Within EAM (force field), Cu8Co (space group I4/mmm, no. 139) is found to have a mean atomic volume of 11.8 Å³ per atom.
Within PBEsol, Ga3Co4Cr (space group P4/mmm, no. 123) is found to have a mean atomic volume of 11.4 Å³ per atom.